{"formula": "(1 1 1) TiAl3-type TlPd₃ surface", "sg": "I4/mmm", "xc": "r²SCAN", "surface energy [J m⁻²]": 1.31}
{"formula": "(0 0 1) Nb₅Ge₃ surface", "sg": "I4/mcm", "xc": "r²SCAN", "surface energy [J m⁻²]": 1.96}